Relaxed structures from a DFT study of the reaction NiCp(NO)* → Ni(Cp)* + NO* on Al/Ni-terminated NiAl(110) precovered with 6.4 CH3 per nm²

They can include metastable forms and reference structures, such as a clean host or a free molecule. Learned potentials proposed many of the starting structures, and made any amorphous part.

A slab (Al32C6H18Ni32), relaxed in rev-vdW-DF2 with the first 32 atoms held:
88
Lattice="9.9787 0 0 -3.3262 9.408 0 0 0 22.5" pbc="T T F"
Ni 0 0 6
Al 2.495 0 6
Ni 4.989 0 6
Al 7.484 0 6
Al -0.832 2.352 6
Ni 1.663 2.352 6
Al 4.158 2.352 6
Ni 6.652 2.352 6
Ni -1.663 4.704 6
Al 0.832 4.704 6
Ni 3.326 4.704 6
Al 5.821 4.704 6
Al -2.495 7.056 6
Ni 0 7.056 6
Al 2.495 7.056 6
Ni 4.989 7.056 6
Al 0.832 1.176 8.037
Ni 3.326 1.176 8.037
Al 5.821 1.176 8.037
Ni 8.316 1.176 8.037
Ni 0 3.528 8.037
Al 2.495 3.528 8.037
Ni 4.989 3.528 8.037
Al 7.484 3.528 8.037
Al -0.832 5.88 8.037
Ni 1.663 5.88 8.037
Al 4.158 5.88 8.037
Ni 6.653 5.88 8.037
Ni -1.663 8.232 8.037
Al 0.832 8.232 8.037
Ni 3.326 8.232 8.037
Al 5.821 8.232 8.037
Al 7.466 0.03 9.98
Ni 9.959 0.013 10.009
Al 4.139 2.345 9.99
Ni 1.666 2.357 9.999
Al 0.811 4.699 9.986
Al -2.486 7.07 9.987
Al 2.486 0.006 10.077
Ni 6.644 2.406 10.134
Al 9.121 2.357 10.053
Ni 3.332 4.709 10.099
Ni 8.265 4.694 10.101
Ni 0.008 7.096 10.08
Al 2.499 7.07 10.098
Ni 4.966 7.056 10.11
Ni 1.627 9.386 10.109
Al 5.801 4.722 10.175
Ni 0.011 3.521 11.924
Ni 1.624 5.785 11.895
Ni 3.442 8.325 11.947
Al 5.843 1.144 12.029
Ni 8.335 1.138 11.974
Ni 3.338 1.195 11.985
Ni 4.867 3.35 11.984
Al -0.753 5.834 12.042
Ni 6.804 6.035 11.986
Ni -1.667 8.214 11.975
Al 5.871 8.262 12.013
Al 0.823 1.198 12.073
Al 2.416 3.512 12.1
Al 4.158 5.875 12.279
Al 7.466 3.565 12.358
Al 0.832 8.194 12.358
C 6.972 0.321 13.669
C 3.672 2.66 13.697
C 6.987 7.448 13.686
H 7.94 0.741 14.02
H 3.573 1.607 14.041
H -2.037 7.889 14.041
H 3.601 8.676 14.017
H 4.649 3.032 14.074
H 6.945 6.411 14.079
H 6.197 7.998 14.239
H 6.194 0.846 14.262
H 2.904 3.219 14.272
C 4.047 5.886 14.316
C 7.437 3.687 14.393
C 0.87 8.059 14.395
H 3.033 5.604 14.642
H 8.429 4.035 14.727
H 4.261 6.877 14.743
H 6.683 4.395 14.77
H 4.757 5.175 14.766
H -0.026 7.528 14.753
H 1.744 7.498 14.756
H 7.25 2.715 14.874
H 0.876 9.053 14.873
